DFT results

- pristine (100) surface of TiN, (benzene)(1,3-cyclohexadiene)ruthenium adsorbed on a full inhibitor layer of acetic acid (bound by AcOH → C2H3O2* + ½ H2; 5.6 per nm²), simulation cell cross-section 1.78 nm²: transition-state theory on optB88-vdW//r2SCAN+rVV10 (remark: not checked against measurements; with estimated vibrations) lg(k_des/s⁻¹), molecular desorption, T = 150 °C 11.0, lg(k_des/s⁻¹), molecular desorption, T = 250 °C 12.4
- dried a-SiO₂ with strained, exposed Si sites and 1.4 free OH/nm², MoO2Cl2 adsorbed on a full inhibitor layer of butanethiol (bound by BuSH → C4H9S* + H*; 0.7 per nm²), simulation cell cross-section 1.45 nm²: transition-state theory on rev-vdW-DF2//r2SCAN+rVV10 (remark: not checked against measurements; one patch of a glass that a learned potential made; the slab has a lower form; with estimated vibrations) lg(k_des/s⁻¹), molecular desorption, T = 250 °C 12.7
- amorphous Si₃N₄ film surface with NH₂ and NH site densities of 4.3 and 4.3 nm⁻², respectively, tricarbonyl(trimethylenemethane)ruthenium adsorbed on a full inhibitor layer of benzenethiol (bound by PhSH + NH2* → C6H5S* + NH3; 3.4 per nm²), simulation cell cross-section 1.16 nm²: transition-state theory on HSE06-D3(BJ)//r2SCAN+rVV10 (remark: not checked against measurements; one patch of a glass that a learned potential made; the slab has a lower form; with estimated vibrations) lg(k_des/s⁻¹), molecular desorption, T = 150 °C 12.7
- clean Ru(0001) surface, (2,4-dimethylpentadienyl)(ethylcyclopentadienyl)ruthenium adsorbed on a full inhibitor layer of butylphosphonic acid (bound by BuPO3H2 → PC4H10O3* + ½ H2; 5.7 per nm²), less one molecule per cell,, simulation cell cross-section 1.57 nm²: transition-state theory on optB88-vdW//r2SCAN+rVV10 (remark: not checked against measurements; the reference layer relaxed to a lower form; with estimated vibrations) lg(k_des/s⁻¹), molecular desorption, T = 150 °C 11.2, lg(k_des/s⁻¹), molecular desorption, T = 250 °C 12.7
- clean Cu(111) surface, tetrakis(dimethylamido)hafnium adsorbed on a full inhibitor layer of pyrrole (bound by pyrrole → C4H4N* + ½ H2; 4.0 per nm²), less one molecule per cell,, simulation cell cross-section 1.48 nm²: transition-state theory on rev-vdW-DF2//r2SCAN+rVV10 (remark: not checked against measurements; the inhibitors move aside, over an unknown barrier; with estimated vibrations) lg(k_des/s⁻¹), molecular desorption, T = 150 °C 12.2
- bare Mo(110), H2 adsorbed on a full inhibitor layer of acetylacetone (enol) (bound by Hacac → C5H7O2* + ½ H2; 3.3 per nm²), 1.54 nm² cell: transition-state theory on optB88-vdW//r2SCAN+rVV10 (remark: r2SCAN+rVV10 missed its lab check on layers' densities and losses) lg(k_des/s⁻¹), molecular desorption, T = 150 °C 11.9, lg(k_des/s⁻¹), molecular desorption, T = 250 °C 11.9, lg(k_des/s⁻¹), molecular desorption, T = 350 °C 11.9, lg(k_des/s⁻¹), molecular desorption, T = 450 °C 11.8
- amorphous HfO2 with 6.7 OH per nm², H2 adsorbed on a full inhibitor layer of butanethiol (bound by BuSH + OH* → C4H9S* + H2O; 3.3 per nm²), 1.19 nm² cell: transition-state theory on r2SCAN+rVV10 (remark: this method missed its lab check on layers' densities and losses; one patch of a glass that a learned potential made) lg(k_des/s⁻¹), molecular desorption, T = 450 °C 13.2
- amorphous Al2O3 with 7.2 OH per nm², Mo(CO)6 adsorbed on a full inhibitor layer of hexanethiol (bound by HexSH + OH* → C6H13S* + H2O; 4.5 per nm²), less one molecule per cell,, 1.11 nm² cell: transition-state theory on rev-vdW-DF2//r2SCAN+rVV10 (remark: not checked against measurements; one patch of a glass that a learned potential made; the slab has a lower form; with estimated vibrations) lg(k_des/s⁻¹), molecular desorption, T = 150 °C 12.2